Compound, Symmetry, Case, Theory, Result
cubic Laves phase Co2Ti, -, -, r²SCAN, magnetic moment per atom 0.69 μB per atom
Cs2O3Sn2, R-3m, -, r²SCAN, formation energy per atom -1.56 eV atom⁻¹
TiTc2Sb, Fm-3m, -, r²SCAN, magnetic moment per atom 0.00 μB per atom
ClI2Ir, P-1, -, HSE, calculated band gap E_g 2.37 eV
Ca2Mg5Si4, Immm, -, r²SCAN, calculated band gap E_g 0.00 eV
F2KNaO5Ta2, Ima2, -, r²SCAN, magnetic moment per atom 0.00 μB per atom
S28Ti9Zr5, P2/m, -, r2SCAN+rVV10, min. optical phonon freq. 15 cm⁻¹; ω_max(Γ) with LO–TO splitting 386 cm⁻¹
BaH6Si, R-3m, "temperature: 600, doping: 21", a constant relaxation time in r2SCAN with spin-orbit coupling, CRTA Seebeck coefficient α at a p-type doping level of 10²¹ cm⁻³ and 600 K 119 uV/K